DFT results

Task: estimate the r²SCAN result for an O atom (bonded to 2 Ga and 1 Zn; 3.43 Å from the defect) at an O vacancy holding one H (charge +1; as H on metal; the missing O was bonded to 2 Ga and 1 Zn; nearest metals Ga at 1.9 Å, Zn at 2.4 Å, Ga at 2.9 Å, Ga at 3.0 Å and In at 3.5 Å) in am-InGaZnO4 (remark: such values missed their lab check; a learned potential made the glass).
Answer: ¹⁷O NMR quadrupolar coupling parameter C_Q 6.13 MHz and asymmetry ηQ of the quadrupole coupling tensor 0.33

Q: What does PBEsol on HSE06 geometries give for Fe_i in alpha-quartz SiO2 (space group P3221) (spin-2 center in the +2 charge state, symmetry close to C1)?
A: The summed spin population Σρ(Fe) is 3.61 electrons, the summed spin population Σρ(O) is 0.37 electrons and the summed spin population Σρ(Si) is 0.02 electrons.